DFT results

O dangling bond (backed by one Si) with added F near the interface of SiO2 on Si(001) (model 2), 3.8 Å into the a-SiO2 from interface 2 / HSE06 (remark: one site in one model; one charge is only metastable; a lower structure may be missing; the passivant doesn't stay bonded at the defect; the defect moves or rebonds away from this site; its depth differs with its charge; this method missed its lab check) / E_t − E_v (-1/-2), Si: 1.32 eV
an O vacancy near the interface of Hf0.5Zr0.5O2/SiO2 on Si(001), 0.6 Å into the amorphous SiO2 from interface 2, the first interface of SiO2 with Hf0.5Zr0.5O2, at a site bonded to 2 Si / r2SCAN (remark: one site in one model; one charge is only metastable; not converged with the cell's size; the same calculation in HSE06 missed its lab check) / E_t − E_v (+2/0), Si: -0.55 eV
P on Si's site near the interface of HfO2/SiO2 on Si(001), 2.1 Å into the Si from interface 1, the upper (001) face of Si against SiO2 / r2SCAN (remark: one site in one model; includes a wider rearrangement of the stack; the same calculation in HSE06 missed its lab check) / E_t − E_v (+1/0), Si: 0.43 eV
N-decorated regular Si-Si bond near the Si4O5N2/Si(001) interface, 0.1 Å into the a-Si4O5N2 from interface 2 / r2SCAN (remark: one site in one model; the defect moves or rebonds away from this site; the same calculation in HSE06 missed its lab check) / E_t − E_v (0/-1), Si: 0.43 eV
O vacancy close to the Si(001)/Al2O3 interface, lower Si(001)/Al2O3 interface (no. 2), 1.0 Å into the amorphous Al2O3, site bonded to 2 Al + 1 Si / r2SCAN (remark: one site in one model; one charge is only metastable; a nearby site is lower; a lower state of another sort isn't counted; the same calculation in HSE06 missed its lab check) / E_t − E_v (+1/0), Si: -0.87 eV
interstitial H near the interface of Si3N4 on Si(111), 0.9 Å into the amorphous Si3N4 from interface 1, bonded to 1 N at charge +1, bonded to 1 N at charge -1 / HSE06 (remark: one site in one model; one charge is only metastable; the H stays a proton, with its electrons on the stack's own atoms; this method missed its lab check) / E_t − E_v (+1/0), Si: 1.89 eV / E_CBM(Si) − ε(+1/0): -0.76 eV / (+1/0) charge transition level above the a-Si3N4 VBM: 3.38 eV / E_C − E_t (+1/0, a-Si3N4): 1.06 eV / E_t − E_v (+1/-1), Si: 1.45 eV / E_CBM(Si) − ε(+1/-1): -0.33 eV
O interstitial close to the Si(001)/Si2N2O interface, 1.8 Å on the Si side of interface 2, coordinated by 2 Si at charge 0 and by 2 Si at charge -2 / r2SCAN (remark: one site in one model; one charge is only metastable; the same calculation in HSE06 missed its lab check) / E_t − E_v (0/-1), Si: 3.23 eV / E_t − E_v (0/-2), Si: 1.85 eV